First-principles data

compound & space group & system & method & result \\
\hline
Hf$_{4}$AuGeN$_{2}$ & No. 187 & - & r²SCAN & DOS within ~0.4 eV of E$_{F}$ 0.368 states/eV per atom \\
Sn$_{3}$Ge$_{2}$SiC$_{2}$ & No. 6 & - & r²SCAN & DOS within ~0.4 eV of E$_{F}$ 0.218 states/eV per atom \\
V$_{8}$CdIr$_{7}$ & No. 69 & close pair & PBEsol & DOS within ~0.4 eV of E$_{F}$ 0.916 states/eV per atom \\
Sc$_{7}$Si$_{2}$Te$_{2}$ & No. 44 & - & HSE06 & DOS within ~0.4 eV of E$_{F}$ 0.617 states/eV per atom \\
Pd$_{2}$Te$_{2}$SeS & - & Br$_{Se}$ in a sheet, 1 in 4 & optB88-vdW & DOS within ~0.4 eV of E$_{F}$ 0.462 states/eV per atom \\
V$_{3}$Al & No. 123 & Ta$_{V}$ (9-fold site), 16.7% Ta & PBEsol & DOS within ~0.4 eV of E$_{F}$ 0.833 states/eV per atom \\
Mg$_{2}$Ga & No. 189 & - & r²SCAN+rVV10 & DOS within ~0.4 eV of E$_{F}$ 0.297 states/eV per atom \\
Cu$_{2}$Ni$_{2}$Zn$_{4}$SiGe & No. 10 & - & r²SCAN+rVV10 & DOS within ~0.4 eV of E$_{F}$ 0.255 states/eV per atom; energy relative to the composition-weighted average of CuNiZn$_{2}$Ge and CuNiZn$_{2}$Si in their P2/m forms -1.264 meV per atom \\